Crystal  Symmetry  System  Method  Remark  Energy of formation [eV]
GdFe2  Fd-3m  neutral Gd vacancy, 24-atom cell, Fe-rich  DFT-r2SCAN  doubtful: it includes the strain energy of another functional's geometry  1.56
Zr$_{3}$IrN  Cmcm  V$_{\mathrm{Ir}}^{×}$, 30-atom cell, μ$_{i}$ = μ$_{i}$(pure element)  PET-MAD-S 1.6 (machine-learned potential)  -  2.77
ScPd$_{2}$Ni  P4/mmm  Ni$_{\mathrm{Sc}}^{×}$, 32-atom cell, μ$_{i}$ = μ$_{i}$(pure element)  SevenNet-l3i5 (machine-learned potential)  -  3.15
Sr6PtBi2  P-62m  neutral Pt-on-Bi antisite, 27-atom cell, from the pure elements  DFT-r2SCAN  -  1.09
K$_{2}$TiRuO$_{6}$  Fm$\bar{3}$m  B$_{\mathrm{i}}^{×}$, 40-atom cell, μ$_{i}$ = μ$_{i}$(pure element)  DFT-HSE06  doubtful: it includes the strain energy of another functional's geometry  -4.93
Ag2CuAl2  R3m  neutral Ag-on-Cu antisite, 35-atom cell, from the pure elements  PET-OMat-S (machine-learned potential)  -  0.04
BaPd2Bi3  R-3m  neutral H interstitial, 24-atom cell, from the pure elements  vdW-DF2  doubtful: it includes the strain energy of another functional's geometry  1.33
Cd2Zn4S3Te3  P3m1  neutral S vacancy (next to 1 Cd and 3 Zn), 48-atom cell, from the pure elements  vdW-DF3-opt2  doubtful: it includes the strain energy of another functional's geometry  2.75
LaPtInGa2  P4/nmm  neutral La vacancy, 30-atom cell, from the pure elements  r2SCAN+SOC  doubtful: it includes the strain energy of another functional's geometry  4.33
MgPb$_{2}$SSe$_{2}$  P3m1  Pb$_{\mathrm{S}}^{×}$, 24-atom cell, μ$_{i}$ = μ$_{i}$(pure element)  r2SCAN+rVV10  doubtful: it includes the strain energy of another functional's geometry  3.94
YBiO$_{2}$F$_{2}$  P$\bar{4}$m2  V$_{\mathrm{Y}}^{×}$, 24-atom cell, μ$_{i}$ = μ$_{i}$(pure element)  DFT-PBEsol  -  10.21
Ga$_{5}$Al$_{2}$As$_{2}$Sb$_{5}$  P1  V$_{\mathrm{Al}}^{×}$ (next to 4 Sb), 28-atom cell, μ$_{i}$ = μ$_{i}$(pure element)  DFT-PBEsol  doubtful  1.86
TaNb$_{2}$WS$_{8}$  R3m  Ta$_{\mathrm{Nb}}^{×}$ (site 2 of 2), 36-atom cell, μ$_{i}$ = μ$_{i}$(pure element)  vdW-DF-cx  doubtful: it includes the strain energy of another functional's geometry  0.05
Ta$_{2}$PtAl$_{3}$  R$\bar{3}$m  N$_{\mathrm{i}}^{×}$, 24-atom cell, μ$_{i}$ = μ$_{i}$(pure element)  vdW-DF3-opt1  -  0.11
Hf3Co  Cmcm  neutral Hf vacancy (15-fold site), 24-atom cell, Co-rich  SOGGA  doubtful: it includes the strain energy of another functional's geometry  3.08
PdCuAl$_{2}$  P4/mmm  V$_{\mathrm{Al}}^{×}$, 32-atom cell, μ$_{i}$ = μ$_{i}$(pure element)  DFT-HSE06  doubtful: it includes the strain energy of another functional's geometry  1.35